Calculated properties

Calculations on K2UNp2Se6 (space group C2/m) with r2SCAN+rVV10 yield an a-axis hole effective mass of 3.0 m0 and a hole eff. mass (b direction) of 6.3 m0.

With r2SCAN+rVV10, we obtain for NaPbMgCl₆ (space group P3̄1c, no. 163) a valence-band hole effective mass within the ab plane of 6.3 m0 and a c-axis hole effective mass of 32 m0.

Calculations on LiSiF₅ (space group C2/c, no. 15) with DFT (r2SCAN) yield a hole eff. mass (b direction) of 15 m0, a valence-band hole effective mass at an angle of 15° to the reciprocal axis a* of 16 m0 and a m* of holes at 15° from the c-axis of 40 m0.

Calculations on Bi₂Te₇Cl₈ (space group P1̄, no. 2) with r2SCAN+rVV10 yield an a-axis hole effective mass of 0.39 m0, a mh at 4° to the (001) plane normal of 1.8 m0 and a hole effective mass at 8° from the b axis of 3.5 m0.

Calculations on Cs₃Bi₂ScS₆ (space group C2/m, no. 12) with r2SCAN+rVV10 yield a hole effective mass at 2° from the a axis of 0.60 m0, a hole eff. mass (b direction) of 0.65 m0 and a mh at 2° to the (001) plane normal of 4.8 m0.

With DFT (r2SCAN), we obtain for AcPuN₃ (space group C2/m, no. 12) a hole eff. mass (b direction) of 1.1 m0, a m* of holes at 3° from the c-axis of 11 m0 and a valence-band hole effective mass at an angle of 3° to the reciprocal axis a* of 35 m0.

With r2SCAN+rVV10, we obtain for PtIn₁₀S₁₀ (space group Pbam, no. 55) a c-axis hole effective mass of 0.78 m0, an a-axis hole effective mass of 1.3 m0 and a hole eff. mass (b direction) of 1.5 m0.

Calculations on NpGeBr₆ (space group C2/m, no. 12) with r2SCAN+rVV10 yield a hole effective mass along a direction 8° from [101] of 0.51 m0, a hole effective mass along a direction 8° from [101̄] of 1.8 m0 and a hole eff. mass (b direction) of 4.3 m0.

With r2SCAN+U, we obtain for K2MnSnF6 (space group R-3) a valence-band hole effective mass within the ab plane of 2.6 m0 and a c-axis hole effective mass of 2.3 m0.

Calculations on US4Cl (space group P-1) with r2SCAN+rVV10 yield an a-axis hole effective mass of 1.2 m0.

With DFT (r2SCAN), we obtain for Cs₃BeF₅ (space group I4/mcm, no. 140) a valence-band hole effective mass within the ab plane of 2.3 m0 and a c-axis hole effective mass of 4.0 m0.

Calculations on Sr₃Al₂HfO₈ (space group P3̄m1, no. 164) with DFT (r2SCAN) yield a valence-band hole effective mass within the ab plane of 4.6 m0 and a c-axis hole effective mass of 11 m0.

Calculations on FrBaSbS₄ (space group P2₁/m, no. 11) with r2SCAN+rVV10 yield a hole eff. mass (b direction) of 0.34 m0 and a c-axis hole effective mass of 10 m0.

With DFT (r2SCAN), we obtain for K₃Ca₂PuO₆ (space group C2/m, no. 12) a hole eff. mass (b direction) of 8.4 m0 and a hole effective mass at 5° from the a axis of 24 m0.

With r2SCAN+rVV10, we obtain for Sr₂HgNpS₅ (space group Cmc2₁, no. 36) an a-axis hole effective mass of 0.44 m0, a c-axis hole effective mass of 1.3 m0 and a hole eff. mass (b direction) of 2.6 m0.

Calculations on Li2PbCeBr8 (space group P-1) with r2SCAN+rVV10 yield a c-axis hole effective mass of 1.4 m0, a hole effective mass at 14° from the a axis of 2.9 m0 and an effective hole mass at 14 degrees from the direction perpendicular to the a–c plane of 8.4 m0.

Calculations on BaGa₂As₂O₇ (space group R32, no. 155) with DFT (r2SCAN) yield a valence-band hole effective mass within the ab plane of 11 m0 and a c-axis hole effective mass of 2.2 m0.

With DFT (r2SCAN), we obtain for AcGeRuO6 (space group P-31c) a valence-band hole effective mass within the ab plane of 6.2 m0 and a c-axis hole effective mass of 5.4 m0.

Calculations on Na₂S₂O₇ (sodium pyrosulfate) (space group P1̄, no. 2) with DFT (r2SCAN) yield a hole effective mass along a direction 14° from [011] of 7.4 m0, a hole effective mass along a direction 16° from [101̄] of 11 m0 and a hole effective mass along a direction 21° from [11̄0] of 13 m0.

With r2SCAN+U, we obtain for La₄FeGa₃O₁₂ (space group P1̄, no. 2) an effective mass of holes in the [110] direction of 0.99 m0 and a hole effective mass along a direction 13° from [101] of 15 m0.

Calculations on CaAc₂ZrO₆ (space group P2₁/c, no. 14) with DFT (r2SCAN) yield a hole effective mass at 4° from the a axis of 3.3 m0, a mh at 4° to the (001) plane normal of 4.3 m0 and a hole eff. mass (b direction) of 5.0 m0.

Calculations on CsPbInF₆ (space group Imma, no. 74) with DFT (r2SCAN) yield a hole eff. mass (b direction) of 0.91 m0 and an a-axis hole effective mass of 29 m0.

With r2SCAN+rVV10, we obtain for Ag2CuHgCl6 (space group P1) a hole effective mass along a direction 11° from [101] of 2.7 m0, an effective mass of holes normal to the (010) plane of 13 m0 and a hole effective mass along a direction 9° from [101̄] of 17 m0.

Calculations on AgCu₂PSe₄ (space group I4̄2m, no. 121) with DFT (r2SCAN) yield a valence-band hole effective mass within the ab plane of 0.62 m0 and a c-axis hole effective mass of 0.45 m0.

With DFT (r2SCAN), we obtain for PbAmF₇ (space group P2₁, no. 4) a hole eff. mass (b direction) of 14 m0.

With r2SCAN+rVV10, we obtain for SrCaSb (space group I4/mmm, no. 139) a valence-band hole effective mass within the ab plane of 1.9 m0 and a c-axis hole effective mass of 3.0 m0.

With r2SCAN+rVV10, we obtain for TlPuBr₅ (space group C2/c, no. 15) a mh at 7° to the (001) plane normal of 1.5 m0, a hole eff. mass (b direction) of 2.5 m0 and a hole effective mass at 7° from the a axis of 3.2 m0.

With r2SCAN+rVV10, we obtain for Cs₄La₃NpS₈ (space group R3̄m, no. 166) a valence-band hole effective mass within the ab plane of 2.8 m0 and a c-axis hole effective mass of 33 m0.

Calculations on FrK₄H₅ (space group C2/m, no. 12) with r2SCAN+rVV10 yield an a-axis hole effective mass of 0.93 m0, a hole eff. mass (b direction) of 1.6 m0 and a hole effective mass perpendicular to the ab plane of 8.8 m0.

Calculations on TbHoO₂Br₂ (space group P4mm, no. 99) with r2SCAN+rVV10 yield a valence-band hole effective mass within the ab plane of 2.2 m0 and a c-axis hole effective mass of 1.2 m0.

Calculations on Bi₆O₅F₈ (space group P1, no. 1) with DFT (r2SCAN) yield an a-axis hole effective mass of 5.9 m0 and a hole effective mass at 13° from the b axis of 33 m0.

Calculations on open-framework Si (Si24) (space group Cmcm) with DFT (r2SCAN) yield an a-axis hole effective mass of 0.16 m0, a hole eff. mass (b direction) of 0.51 m0 and a c-axis hole effective mass of 0.61 m0. Measurements on Si (phase not stated) find a hole mass of 0.16 m_e (lowest hole mass) and a hole mass of 0.16 m_e (smallest effective mass).